We ran transition-state theory on HSE06-D3(BJ)//r2SCAN+rVV10 on the reaction O-AlEt2* + H → O-AlEt* + C2H6 (ligand's removal by a hydrogen atom; following O-H* + AlEt3 → O-AlEt2* + C2H6; the grafted Al is bonded to one O and one OH of the surface) on α-cristobalite SiO2(101) with 4.9 single silanols per nm² (1.63 nm² cell) (remark: not checked against measurements) and found that its base-10 logarithm of the forward reaction rate (s⁻¹ per vacant site) for the gaseous reactant at 1 Torr and 100 °C is -7.1, its base-10 logarithm of the forward reaction rate (s⁻¹ per vacant site) for the gaseous reactant at 1 Torr and 200 °C is -4.4, its base-10 logarithm of the forward reaction rate (s⁻¹ per vacant site) for the gaseous reactant at 1 Torr and 300 °C is -2.6 and its base-10 logarithm of the forward reaction rate (s⁻¹ per vacant site) for the gaseous reactant at 1 Torr and 400 °C is -1.4. When an O vacancy with added S near the interface of amorphous SiO2 on amorphous InGaZnO4 (0.3 Å into the amorphous SiO2 from interface 1) is calculated with HSE06 (remark: one site in one model; includes a wider rearrangement of the stack; its depth differs with its charge; this method missed its lab check), the +2/0 trap level above the valence band edge of amorphous InGaZnO<sub>4</sub> is 1.63 eV. When a defect pair of a H interstitial and a Mo substitutional on W in 2H-tungsten disulphide (2H polytype, at the measured lattice, charge +1, Cs symmetry, local vibrational mode: the 5th highest of 5, mostly of atoms other than the defect's H, in a phonon gap) is calculated with r2SCAN (remark: its lab check passed, but had no case like this), the harmonic vibrational wavenumber is 197 cm^-1. We ran PBEsol + non-self-consistent spin-orbit coupling on rescaled r2SCAN geometries on an unsupported (10-10) film with a thickness of 0.71 nm, made of trigonal ditantalum nitride (No. 164) (8-layer slab, Ta-terminated on both sides, outermost Ta–Ta interlayer spacing 0.89 Å before relaxation, transport along [0001] at 300 K) (remark: not checked against measurements; functionals differ widely on its moments) and found that its ballistic conductance normalised to width is 6.00 G₀/nm, its Sharvin conductance per unit area is 0.657 ×10¹⁵ S/m², its ballistic conductance per unit area relative to bulk is 0.765 and its CRTA conductivity divided by the bulk value at identical τ is 0.333.